Q: What does PBEsol give for KLa2FeO6 (space group R-3)?
A: The maximum atom-resolved spin moment is 2.187 μ_B.

Q: What does PBEsol+SOC give for KSc2FeO6 (space group R-3) (on the lattice of KLa2FeO6)?
A: The maximum atom-resolved spin moment is 2.288 μ_B and the highest atom-resolved orbital moment mL in absolute value is 0.002 μ_B.

Q: What does HSE06 give for MnCd3O4 (space group Pmmm) (remark: not the ground state)?
A: The maximum atom-resolved spin moment is 4.499 μ_B.

Q: What does HSE06 give for Ca2CoO3 (space group Immm)?
A: The maximum atom-resolved spin moment is 0.934 μ_B.